formula, system, theory, remark, theoretical VBM–CBM gap [eV]
rutile TiO₂/GeO₂ (001) superlattice, "1 and 3 cation planes in turn, stress-free, space group Cmmm", DD-PBE0 on r2SCAN+rVV10 geometries, not checked against measurements, 3.67